First-principles data

Calculations on electron-impact ion-pair formation from gas-phase CH3CHF giving CH3CF⁺ and H⁻ (parent molecule: 1-fluoroethyl radical) with B2GP-PLYP-D3(BJ)//ωB97X-D3(BJ) (remark: not checked against measurements) yield a thermochemical threshold energy at 0 K of 12.12 eV. With ωB97M-V//ωB97X-D3(BJ), we obtain for the gas-phase dissociative ionization e⁻ + SiF3(OEt) → SiF2(OEt) + F⁺ + 2 e⁻ (remark: not checked against measurements) a thermochemical threshold energy at 0 K of 24.49 eV. Calculations on the electron-attachment-induced fragmentation of vapor-phase SiFClBr into SiFCl⁻ and neutral Br with r2SCAN-D4//ωB97X-D3(BJ) (remark: not checked against measurements) yield a thermochemical threshold energy at 0 K of 1.47 eV. Calculations on the electron-attachment-induced fragmentation of vapor-phase ZrF3(OH) into ZrF2(OH)⁻ and neutral F with r2SCAN-D4//ωB97X-D3(BJ) (remark: not checked against measurements) yield a thermochemical threshold energy at 0 K of 6.10 eV. Calculations on the gas-phase dissociative electron attachment e⁻ + MoO2Cl2(SMe2) → MoO2Cl(SMe2)⁻ + Cl with PBE0-D3(BJ)//ωB97X-D3(BJ) (remark: not checked against measurements) yield a thermochemical threshold energy at 0 K of 1.79 eV. Calculations on the gas-phase dissociative ionization e⁻ + B(allyl)Me2 → BMe2⁺ + allyl + 2 e⁻ with B2GP-PLYP-D3(BJ)//ωB97X-D3(BJ) (remark: not checked against measurements) yield a thermochemical threshold energy at 0 K of 9.67 eV. Calculations on the ionizing collision of an electron with a free GaHBr2 molecule producing GaBr2 + H⁺ + 2e with CCSD(T)//ωB97X-D3(BJ) (remark: not checked against measurements) yield a thermochemical threshold energy at 0 K of 16.83 eV. With B2GP-PLYP-D3(BJ)//ωB97X-D3(BJ), we obtain for the gas-phase ion-pair formation e⁻ + ZrCl(NMe2)2 → Zr(NMe2)2⁺ + Cl⁻ + e⁻ (remark: not checked against measurements) a thermochemical threshold energy at 0 K of 7.37 eV.